According to r2SCAN, tetragonal ordered Li3Ta0.5Nb0.5Te4 in P-4m2 has a K_0 of 8 GPa.